Computed values

Crystal; Symmetry; Case; Method; Calculated band gap Eg [eV]
tetragonal intermetallic HfLu₂Au; P4/mmm, #123; -; HSE06; 0.00
hexagonal cesium sodium selenide CsNaSe; P6̄m2, #187; in the CsNaS lattice; DD-RSH-CAM; 3.61